DFT results

With DFT-r2SCAN, we obtain for hexagonal close-packed Ir (+2% biaxial (0001) strain at constant perpendicular cell length) a D(E) averaged from about 0.2 eV below to about 0.2 eV above E$_F$ of 1.269 states/eV per atom, a strain energy of 28.27 meV/atom and a ⟨σ$_∥$⟩ (tension positive) of 15.08 GPa.
Calculations on Nb$_2$TiN$_3$ (space group P-3m1, No. 164) with MS2 yield a D(E) averaged from about 0.2 eV below to about 0.2 eV above E$_F$ of 0.415 states/eV per atom.